Computed values

## normal As-As bond close to the interface between Al2O3 and the As-terminated GaAs(001) surface, 1.0 Å into the GaAs from interface 1, the upper As-terminated (001) face of GaAs against Al2O3, at a site bonded to 1 As + 2 Ga
HSE06 results
remark: one site in one model; one charge is only metastable; this method missed its lab check
thermodynamic charge-state transition energy (0/-1) from the valence band top of GaAs: 1.52 eV
EC − Et (0/-1, GaAs): -0.28 eV
0/-1 CTL referenced to the VBM of amorphous Al2O3: 5.50 eV
separation between the amorphous Al2O3 conduction-band edge and the 0/-1 trap level, EC − Et: -0.07 eV

## As vacancy close to the GaAs(110)/HfO2 interface, 7.1 Å into the GaAs from interface 1, the upper (110) face of GaAs against HfO2, at a site bonded to 4 Ga
TASK results
remark: one site in one model; the same calculation in HSE06 missed its lab check
thermodynamic charge-state transition energy (+1/-1) from the valence band top of GaAs: 0.58 eV

## As vacancy near the interface of pseudomorphic In0.5Ga0.5P on GaAs(001), 2.1 Å into the GaAs from interface 1, at a site bonded to 4 Ga
r2SCAN results
remark: one site in one model; the defect moves or rebonds away from this site; not converged with the cell's size; the same calculation in HSE06 missed its lab check
thermodynamic charge-state transition energy (-1/-3) from the valence band top of GaAs: 0.71 eV

## As vacancy near the interface of pseudomorphic Al0.25Ga0.75As on GaAs(001), 5.0 Å into the Al0.25Ga0.75As from interface 1, at a site bonded to 1 Al + 3 Ga
HISS results
remark: one site in one model; one charge is only metastable; the same calculation in HSE06 missed its lab check
thermodynamic charge-state transition energy (+2/+1) from the valence band top of GaAs: -0.04 eV